Simulation summary

With r²SCAN ΔSCF on r²SCAN+rVV10 geometries, we obtain for a surface Hf atom (bonded to 6 O, and to F of the adsorbate; 1.1 Å below the adsorbate-free surface's top heavy atom) beside reacted BF3 (split into BF2 (on Hf and O) and F (on Hf)) on bare m-HfO2(001) surface (surface coverage 0.95 nm⁻²) (remark: its lab check passed, but had no case like this; the surface is metastable, as it has a lower form; other products may be lower; less sure for a transition metal in a compound) a Hf 4f7/2 BE shift from the substrate signal of 0.02 eV, a ΔBE_initial(Hf 4f7/2) vs. substrate peak of -0.17 eV and a relaxation contribution to the Hf 4f7/2 chemical shift with respect to the substrate peak of 0.19 eV.